With PBE+D3(BJ), we obtain for a sheet of TaS2 (two layers, parallel, S over a hollow) a DOS within ~0.2 eV of EF of 0.738 states/eV per atom and an interlayer binding energy of the bilayer of 0.522 J/m².
Calculations on a sheet of AsSbSe2Te with PBE+D3(BJ) yield a formation enthalpy of 0.0 eV per atom.
With LDA+U, we obtain for an ultrathin sheet of CoO2 (untwisted bilayer, O over a subsurface O site of the other layer) a magnetization M of 0.3 μ_B/atom.
Calculations on an ultrathin sheet of GaTe (untwisted bilayer, Te facing a hollow of the other layer) with HSEsol (remark: doubtful) yield a VBM depth below vacuum of 5.2 eV.
With DFT-PBE, we obtain for SnGeSi6 (P3m1) (1/1 superlattice) an average volume per atom of 23 A^3/atom.
With DFT-PBEsol, we obtain for KLiTaNbO6 (R3) (1/1 superlattice) a largest normal-mode wavenumber at the simulation cell's Brillouin-zone center of 921.2 cm-1.
Calculations on Ba3SrBiSb (Imm2) (1/1 superlattice) with optB88-vdW yield an average volume per atom of 44 A^3/atom.
Calculations on NiRuSi4 (P4/mmm) (1/1 superlattice) with DFT-r2SCAN yield a DOS within ~0.4 eV of EF of 0.329 states/eV per atom.